Within Stillinger-Weber (force field), CdHg4Se3Te2 [No. 44] (-0.8% (001) biaxial strain) is found to have a volume of 30.1 Å³ per atom.

Within r2SCAN meta-GGA, Fr6Se2IBr [No. 187] (-2% (0001) biaxial strain) is found to have a strain normal to the (0001) plane of 1.751 %.